Simulation summary

the hafnium tungsten carbide Hf2WC3 [#164] was studied in PET-OMat-S (machine-learned potential), where its shear modulus (Hill average) equals 185.0 GPa, its Young's modulus (Hill average) equals 452.7 GPa, its elastic constant C11 equals 506.5 GPa, its elastic constant C12 equals 144.8 GPa, its elastic constant C13 equals 166.0 GPa and its elastic constant C33 equals 488.0 GPa. the barium aluminum bismuth oxide Ba2AlBiO6 [#225] was studied in PBEsol, where its shear modulus (Hill average) equals 91.61 GPa, its Young's modulus (Hill average) equals 225.8 GPa, its Poisson's ratio (Hill average) equals 0.233, its longitudinal speed of sound in a polycrystal equals 5.897 km/s, its transverse speed of sound in a polycrystal equals 3.481 km/s and its elastic Debye temperature equals 484.4 K. Within PET-OMAD-S (machine-learned potential), TiHf3CN3 [#221] is found to have a shear modulus (Hill average) of 164.9 GPa, a Young's modulus (Hill average) of 404.6 GPa, an elastic constant C11 of 553.3 GPa, an elastic constant C12 of 93.66 GPa, an elastic constant C44 of 131.7 GPa and a Poisson's ratio (Hill average) of 0.227. Within r2SCAN, Ti2N2O [#139] is found to have a shear modulus (Hill average) of 46.53 GPa, a Young's modulus (Hill average) of 128.6 GPa, an elastic constant C11 of 225.1 GPa, an elastic constant C12 of 187.4 GPa and an elastic constant C13 of 136.6 GPa. Within SevenNet-0+D3(BJ) (machine-learned potential), Sr6GeO8 [#225] is found to have a shear modulus (Hill average) of 53.25 GPa, a Young's modulus (Hill average) of 134.0 GPa, an elastic constant C11 of 176.4 GPa, an elastic constant C12 of 50.56 GPa, an elastic constant C44 of 47.61 GPa and a highest zone-centre vibration of the computed cell of 468.8 cm⁻¹. Within PET-MAD-S 1.6 (machine-learned potential), Pd2Cd5Au intermetallic [#65] is found to have a shear modulus (Hill average) of 22.08 GPa, a Young's modulus (Hill average) of 61.56 GPa, a highest zone-centre vibration of the computed cell of 172.4 cm⁻¹, a Poisson's ratio (Hill average) of 0.394, a longitudinal speed of sound in a polycrystal of 3.371 km/s and a transverse speed of sound in a polycrystal of 1.411 km/s. ordered In0.25Ga0.75P0.25Sb0.25As0.5 [#25] was studied in PET-MAD-S 1.6 (machine-learned potential), where its shear modulus (Hill average) equals 35.23 GPa, its Young's modulus (Hill average) equals 88.31 GPa, its highest zone-centre vibration of the computed cell equals 342.6 cm⁻¹, its energy of mixing from InGa3PAs3 and InGa3PSb3 in the Pmm2 structure equals -0.221 meV/atom, its Poisson's ratio (Hill average) equals 0.253 and its Vickers hardness (empirical estimate) equals 5.320 GPa. Mg4IrAuSn2 intermetallic [#187] was studied in PET-OMAD-S (machine-learned potential), where its shear modulus (Hill average) equals 26.70 GPa, its Young's modulus (Hill average) equals 72.14 GPa, its elastic constant C11 equals 138.4 GPa, its elastic constant C12 equals 107.3 GPa, its elastic constant C13 equals 27.98 GPa and its elastic constant C33 equals 138.5 GPa.